HSE03 run on SnTiZrS6 (P3m1, #156), Sc replacing Ti, 1 in 4 finished: calculated energy of the lowest unoccupied state relative to the highest occupied state = 0.000 eV
DFT (LDA) run on SnCaO3 (R-3, #148), P replacing O, 1 in 24 finished: calculated energy of the lowest unoccupied state relative to the highest occupied state = 0.417 eV
r²SCAN+rVV10 run on GaIn5NAs5 (P1, #1), neutral As vacancy (site 4 of 5), 24-atom cell finished: calculated energy of the lowest unoccupied state relative to the highest occupied state = 0.000 eV
DD-RSH-CAM run on Rb2H2SeO2Cl4 (Cmc21, #36), neutral Li at an interstitial site, 44-atom cell finished: calculated energy of the lowest unoccupied state relative to the highest occupied state = 4.025 eV, net μ_spin per cell = 1 μ_B, maximum local spin moment = 0.243 μ_B